First-principles data

| formula | symmetry | theory | cell volume per atom [Å^3/atom] |
|---|---|---|---|
| orthorhombic Th2BeSi | #38 | r²SCAN | 23.0 |